{"formula": "W(110) without adsorbates", "case": "one impact of a neutral 50 eV Ar atom, target at 0 K, bombarded at normal incidence, line of incidence 0.87 Å from W in the surface plane and 0.84 Å from W 2.1 Å beneath it, depth zero at the highest host atom, negative on the vacuum side", "xc": "r2SCAN molecular dynamics", "remark": "one trajectory, not a mean", "gain in potential energy (at 24 fs) [eV]": 27.18, "gain in potential energy (at 30.2 fs) [eV]": 13.83, "gain in potential energy (at 44.3 fs) [eV]": 10.47, "gain in potential energy (at 56.2 fs) [eV]": 10.69, "gain in potential energy (at 62 fs) [eV]": 10.86, "gain in potential energy (at 73.5 fs) [eV]": 12.29}
{"formula": "Pt(111) without adsorbates", "case": "one impact of a neutral 14.3 eV Xe atom, impact at 45° to the surface normal on a slab at 0 K, incoming line at perpendicular distances of 0.92 and 1.05 Å from two uppermost Pt atoms, depth positive below the highest host atom and negative above", "xc": "r2SCAN molecular dynamics", "remark": "one trajectory, not a mean", "gain in potential energy (at 1.3 fs) [eV]": -0.06, "gain in potential energy (at 16.5 fs) [eV]": -0.10, "gain in potential energy (at 30.6 fs) [eV]": -0.12, "gain in potential energy (at 44.8 fs) [eV]": -0.04, "gain in potential energy (at 59 fs) [eV]": 0.34, "gain in potential energy (at 73.6 fs) [eV]": 2.04}
{"formula": "rearranged form of amorphous SiO2 with OH, then modified (added HF: 0.7 per nm²)", "case": "recoil ejection of F from the surface, 9.178 eV primary knock-on atom F, 1.47 Å deeper than the outermost atom, 1 F–Si bond to the slab, directed along the normal toward vacuum, 1.45 nm² cell, 0 K, one simulation", "xc": "r2SCAN molecular dynamics", "remark": "a learned potential made the glass", "gain in potential energy (at 5.75 fs) [eV]": 1.52, "gain in potential energy (at 12.3 fs) [eV]": 3.48, "gain in potential energy (at 18.69 fs) [eV]": 4.84, "gain in potential energy (at 27.52 fs) [eV]": 5.97, "gain in potential energy (at 38.02 fs) [eV]": 6.49, "gain in potential energy (at 50.02 fs) [eV]": 6.79}
{"formula": "chlorinated monoclinic HfO2(-111), with 2.3 terminal Cl and 6.9 bridging Cl per nm²", "case": "recoil ejection of Cl from the surface, outward normal impulse on the chlorine atom, bound to the surface via 2 hafnium neighbors and recessed 0.69 Å from the highest atom, recoil energy 6.276 eV, one trajectory in a 1.31 nm² cell at 0 K", "xc": "r2SCAN molecular dynamics", "gain in potential energy (at 9.17 fs) [eV]": 0.78, "gain in potential energy (at 19.6 fs) [eV]": 2.03, "gain in potential energy (at 29.52 fs) [eV]": 2.93, "gain in potential energy (at 43.26 fs) [eV]": 3.74, "gain in potential energy (at 59.35 fs) [eV]": 4.33, "gain in potential energy (at 77.29 fs) [eV]": 4.71}
{"formula": "Si(100)-(2×1), with one OH and one H on each dimer, and every OH on the same side of the row", "case": "recoil ejection of H from the surface, kick along the outward normal to the H atom, which has 1 H-O bond to the surface and is outermost, 1.18 nm² cell at 0 K, one trajectory after a recoil of 5.482 eV", "xc": "r2SCAN molecular dynamics", "gain in potential energy (at 1.75 fs) [eV]": 1.64, "gain in potential energy (at 4.09 fs) [eV]": 3.66, "gain in potential energy (at 8.78 fs) [eV]": 4.52, "gain in potential energy (at 16.12 fs) [eV]": 4.48, "gain in potential energy (at 24.48 fs) [eV]": 4.54}
{"formula": "initially clean Cu(110) with 2.8 Cl atoms added per nm²", "case": "recoil ejection of Cl from the surface, outward normal impulse on an outermost chlorine atom bound to the surface via 2 copper neighbors, recoil energy 4.061 eV, one trajectory in a 0.72 nm² simulation cell at 0 K", "xc": "r2SCAN molecular dynamics", "gain in potential energy (at 13 fs) [eV]": 0.82, "gain in potential energy (at 24.46 fs) [eV]": 1.68, "gain in potential energy (at 41.22 fs) [eV]": 2.49, "gain in potential energy (at 62.52 fs) [eV]": 3.03, "gain in potential energy (at 84.13 fs) [eV]": 3.29, "gain in potential energy (at 115.39 fs) [eV]": 3.41}
{"formula": "H-passivated Si0.5Ge0.5(100)-2×1 (one H on every dimer atom) after an uptake of 0.8 HCl/nm²", "case": "recoil ejection of SiH2 from the surface, single trajectory, recoil energy 6.202 eV, whole SiH2 group kicked along the outward surface normal, 2 Si–Si bonds to the surface, group's Si atom 1.84 Å below the topmost atom, 1.22 nm² cell, 0 K", "xc": "r2SCAN molecular dynamics", "gain in potential energy (at 8.61 fs) [eV]": 0.88, "gain in potential energy (at 18.56 fs) [eV]": 2.51, "gain in potential energy (at 29.89 fs) [eV]": 3.87, "gain in potential energy (at 48.21 fs) [eV]": 5.05, "gain in potential energy (at 79.01 fs) [eV]": 5.36, "gain in potential energy (at 114.21 fs) [eV]": 5.44}
{"formula": "graphite (0001)", "case": "one impact of a neutral 5 eV Ar atom, impact at 60° to the surface normal on a slab at 0 K, incoming line at perpendicular distances of 1.79 and 1.37 Å from two uppermost C atoms, depth positive below the highest host atom and negative above", "xc": "r2SCAN molecular dynamics", "remark": "the total energy wasn't well conserved; one trajectory, not a mean", "gain in potential energy (at 1.3 fs) [eV]": -0.03, "gain in potential energy (at 15.6 fs) [eV]": 0.02, "gain in potential energy (at 28.6 fs) [eV]": 0.17, "gain in potential energy (at 41.6 fs) [eV]": 0.48, "gain in potential energy (at 57.2 fs) [eV]": 0.96, "gain in potential energy (at 59.8 fs) [eV]": 1.00}